Simulation summary

K2H6PbO6 (space group R-3, No. 148), P-on-O substitution, on 1 of 24 sublattice sites / DFT (PBEsol) / substitutional energy: 5.27 eV
PrSF (space group P4/nmm, No. 129), O-on-F substitution, with 25% oxygen / DFT (PBEsol) / total spin moment per cell: 7 Bohr magnetons / maximum local spin moment: 1.728 Bohr magnetons
iridium platinum silicide IrPtSi (space group F-43m, No. 216), (110) facet, 8.0 Å thick layer / HISS+SOC / computed E_gap: 0.00 eV
GeSi5 (space group P21/m, No. 11) / DFT (PBEsol) / volume: 20.5 A^3/atom
RbGaPH (space group P3m1), (11-20) surface, 5.9 Å film / MS1 (remark: doubtful: it includes the strain energy of another functional's geometry) / surface energy σ: 0.37 J m-2
strontium zinc aluminum silicide Sr4Zn2AlSi5 (space group P-6m2, No. 187), Ag-on-Zn substitution, on 1 of 6 sublattice sites / DFT-LDA (remark: doubtful: the cells may differ in a second way, such as a distortion that only some of them made, so their differences needn't come from the stated change) / density of states N(E) averaged over approximately E_F ± 0.4 eV: 0.402 states/eV per atom
double perovskite NiMoBa2O6 (space group Fm-3m, No. 225), neutral antisite Ni on the Mo sublattice, 40-atom host supercell / r2SCAN+rVV10 (remark: not the ground state; doubtful) / total spin moment per cell: 10 Bohr magnetons
rutile VO2 (space group P42/mnm, No. 136), Pb-on-vanadium substitution, on 1 of 8 sublattice sites / r2SCAN meta-GGA / substitutional energy: 5.58 eV
Hf4Ir4Co4Zn3In (space group P-43m) / DFT (PBEsol) / formation enthalpy: -0.51 eV atom⁻¹
YZn2Ga (space group P63/mmc), (10-10) surface, 11.1 Å film / HSE06 hybrid DFT / density of states N(E) averaged over approximately E_F ± 0.2 eV: 0.270 states/eV per atom
zirconium iron antimonide ZrFeSb (space group P63mc, No. 186), (11-20) facet, 10.8 Å thick layer / PBEsol+DMFT / computed E_gap: 0.00 eV
Pt-Au-Zn compound Pt2AuZn6 (space group C2/m, No. 12) / SG4 (remark: doubtful: it includes the strain energy of another functional's geometry) / formation enthalpy: -0.34 eV atom⁻¹